Simulation summary

Compound & Space group & System & Theory & Remark & Result & experiment \\
\hline
CuGe2LaNi & P4/nmm, #129 & (100) surface, d_slab = 6.3 Å & LDA & - & calculated band gap 0.00 eV & - \\
Ge7Si4C3 & Cm & - & HSE06 & - & mean density of states in a window of roughly ±0.4 eV centred on E_F 0.043 states/eV per atom & - \\
In3N2P & P3m1, #156 & substitutional silicon impurity at the indium site (site 3 of 6), site fraction 1/18 & optPBE-vdW & - & mean density of states in a window of roughly ±0.4 eV centred on E_F 0.074 states/eV per atom & - \\
Mo4NbW2 & I4mm, #107 & (110) surface, d_slab = 11.1 Å & r2SCAN+SOC & - & electron work function 4.55 eV & - \\
MoRh4Pt4 & I4/mmm & (100) surface, 8.2 Å film & r2SCAN+SOC & - & electron work function 5.14 eV & - \\
Sc2Au3Ag & P4mm & (110) surface, 12.4 Å film & r2SCAN+SOC & doubtful: it includes the strain energy of another functional's geometry & E_surf 1.21 J m⁻² & - \\
beta-V2O5 & P21/m & - & LDA & - & calculated largest gap near E_F 1.439 eV; calculated E_LUMO − E_HOMO 1.439 eV & V2O5 (orthorhombic, Pmmn): optical gap 2.2 eV (single crystal, optical absorption edge) \\
FeCoAl2 & P4/mmm & neutral Al vacancy, under +2.25% of biaxial strain in the (001) plane, 32-atom cell & PBEsol & - & mean outward NN displacement Δr around the defect -0.047 Å; max. displacement of host atoms 0.223 Å & - \\
Al6CaPd4 & P-6m2, #187 & neutral aluminum vacancy (11-fold site), 33-atom simulation cell & r²SCAN & - & mean density of states in a window of roughly ±0.4 eV centred on E_F 0.356 states/eV per atom & - \\
Au2NbTa & Cmm2, #35 & - & PET-OMat-S (machine-learned potential) & - & Hill shear modulus 28.32 GPa; VRH Young's modulus 80.16 GPa; ν (Hill average) 0.415; polycrystalline P-wave velocity 3.558 km s⁻¹; transverse sound velocity v_t of the polycrystalline aggregate 1.355 km s⁻¹; Debye temperature from elastic constants 174.7 K & - \\
A15 AlNb3 & Pm-3n, #223 & substitutional cobalt impurity at the niobium site, site fraction 1/24 & HSE06 & - & mean density of states in a window of roughly ±0.4 eV centred on E_F 0.829 states/eV per atom & - \\
Ir15SbSi20 & Cm, #8 & - & PBEsol & - & mean density of states in a window of roughly ±0.4 eV centred on E_F 0.203 states/eV per atom & - \\
CuScSe2 & P3m1, #156 & (11-20) surface, d_slab = 3.9 Å & MACE-MPA-0 (machine-learned potential) & - & E_surf 0.33 J m⁻² & - \\
BiSO & I4/mmm & neutral S vacancy, 30-atom cell, from the pure elements & LDA & doubtful: it includes the strain energy of another functional's geometry & E_form 1.10 eV & - \\
Hf4InC2As & P-6m2 & (11-20) surface, 8.3 Å film & PBEsol & - & calculated band gap 0.00 eV & - \\
In4Ir3Rh & I4/mmm, #139 & neutral iridium vacancy (8-fold site), 32-atom simulation cell, with respect to the elemental phases & r²SCAN & - & E_form -0.04 eV & - \\
SSb5Sr8 & I-4, #82 & neutral antimony vacancy (site 1 of 2), 28-atom simulation cell & r²SCAN & doubtful: the average over energy may be far from the value at the Fermi level itself, and can even change the other way & mean density of states in a window of roughly ±0.4 eV centred on E_F 0.102 states/eV per atom & - \\
B4FeHf & Cmmm, #65 & neutral iron-on-boron antisite (site 1 of 3), 24-atom simulation cell & rMS-RPBEl & - & mean density of states in a window of roughly ±0.4 eV centred on E_F 0.391 states/eV per atom & - \\
Ag4LaZn & F-43m, #216 & - & vdW-DF3-opt2 & - & mean density of states in a window of roughly ±0.4 eV centred on E_F 0.456 states/eV per atom & - \\
Cu6NbTe8W & P-4m2, #115 & neutral niobium-on-tellurium antisite (next to 3 Cu and 1 Nb), 32-atom simulation cell, with respect to the elemental phases & SG4 & doubtful: it includes the strain energy of another functional's geometry & E_form 4.64 eV & - \\
wurtzite-stannite Cu2S4SiZn & - & substitutional antimony impurity at the silicon site, site fraction 1/4 & r²SCAN & - & calculated largest gap near E_F 1.108 eV; calculated E_LUMO − E_HOMO 0.236 eV & undoped Cu2S4SiZn (wurtz-stannite, Pmn21): band gap 3.1 eV (indirect, E parallel to c, extrapolated to 0 K) \\
NbNi & P4/mmm, #123 & - & v2-sregTM & - & mean density of states in a window of roughly ±0.2 eV centred on E_F 0.915 states/eV per atom; average v_F 4.409 10⁵ m/s & - \\
Ge3Mo5 & C2/c, #15 & substitutional rhenium impurity at the molybdenum site (6-fold site), site fraction 1/20 & r²SCAN & - & mean density of states in a window of roughly ±0.4 eV centred on E_F 0.671 states/eV per atom & - \\
INaO3 & Pnma, #62 & (100) surface, d_slab = 12.8 Å & HSE06 & - & E_surf 0.28 J m⁻² & - \\